Simulation summary

## Hf2RhGa2 in P4/mbm
DFT (r2SCAN) results
remark: elastically unstable
11 component of the elastic stiffness tensor in Voigt notation: 87.1 GPa
12 component of the elastic stiffness tensor in Voigt notation: 295 GPa
13 component of the elastic stiffness tensor in Voigt notation: 104 GPa
33 component of the elastic stiffness tensor in Voigt notation: 231 GPa
44 component of the elastic stiffness tensor in Voigt notation: 110 GPa
66 component of the elastic stiffness tensor in Voigt notation: 98.8 GPa

## La2Rh5Ge4 in Fmmm
DFT (r2SCAN) results
reflectance (λ = 450 nm): 44 %
reflectance (λ = 550 nm): 48 %
reflectance (λ = 633 nm): 50 %
reflectance (λ = 650 nm): 50 %

## CoMnScGe2 in I-4m2
DFT (r2SCAN) results
magnitude of e²qQ/h at the Mn site: 12.2 MHz
highest zero-field quadrupole resonance frequency of the Mn nuclei: 3.67 MHz
electric field gradient Vzz at Co: 4.39 ×10²¹ V/m²
quadrupole asymmetry parameter for cobalt: 0.00
magnitude of e²qQ/h at the Co site: 44.6 MHz
highest zero-field quadrupole resonance frequency of the Co nuclei: 9.56 MHz

## CdAu2At4 in I-42m
r2SCAN+rVV10 shifted to the HSE06 gap results
real part of the refractive index at 589 nm with the electric field perpendicular to c: 2.89
refractive index n in the crystallographic c direction at λ = 589 nm: 2.87

## Pd4LaSr3 in P4/mmm
DFT (r2SCAN) results
imaginary part of the interband dielectric function at 0.5 eV: 15
imaginary part of the interband dielectric function at 0.75 eV: 19
imaginary part of the interband dielectric function at 1 eV: 30
imaginary part of the interband dielectric function at 1.25 eV: 28
imaginary part of the interband dielectric function at 1.5 eV: 25
imaginary part of the interband dielectric function at 2 eV: 14

## NH4FePO4·H2O in Pc
r2SCAN+U+rVV10 results
11 component of the elastic stiffness tensor in Voigt notation: 93.7 GPa
12 component of the elastic stiffness tensor in Voigt notation: 31.9 GPa
13 component of the elastic stiffness tensor in Voigt notation: 40.8 GPa
22 component of the elastic stiffness tensor in Voigt notation: 67.3 GPa
23 component of the elastic stiffness tensor in Voigt notation: 45.5 GPa
33 component of the elastic stiffness tensor in Voigt notation: 114 GPa

## Pd2Ca3Si4 in C2/m
DFT (r2SCAN) results
σ_abs/V for a small spherical nanoparticle in water at λ = 400–700 nm: 18 μm²/μm³
σ_abs/V for a small spherical nanoparticle in water at λ = 700–1350 nm: 7.6 μm²/μm³

## MoVSb4 in Cm
DFT (r2SCAN) results
Sb 5p PDOS per atom integrated over occupied states: 3.3
barycentre of the filled part of the Sb 5p band referenced to the Fermi energy: -3.72 eV